{"compound": "LiSr2ReN4", "space_group": "P21/m", "method": "r²SCAN+rVV10", "net magnetic moment [μB/atom]": 0.00}
{"compound": "B3NbNi", "space_group": "Cmcm", "method": "r2SCAN", "remark": "the magnetic order is undecided", "net magnetic moment [μB/atom]": 0.04}
{"compound": "FeNi3Se4", "space_group": "P-3m1", "method": "r2SCAN", "net magnetic moment [μB/atom]": 0.25}
{"compound": "Mg3MoO6", "space_group": "R3", "method": "r2SCAN", "net magnetic moment [μB/atom]": 0.00}
{"compound": "Ga5Zr3", "space_group": "Cmcm", "method": "r2SCAN", "net magnetic moment [μB/atom]": 0.00}
{"compound": "La2CrO6", "space_group": "C2/c", "method": "r²SCAN+rVV10", "net magnetic moment [μB/atom]": 0.00}
{"compound": "Sc6Co2Si", "space_group": "P-62m", "method": "r2SCAN", "remark": "the magnetic order is undecided", "net magnetic moment [μB/atom]": 0.00}
{"compound": "CrIrO4", "space_group": "Cmmm", "method": "r2SCAN", "remark": "the magnetic order is undecided", "net magnetic moment [μB/atom]": 0.23}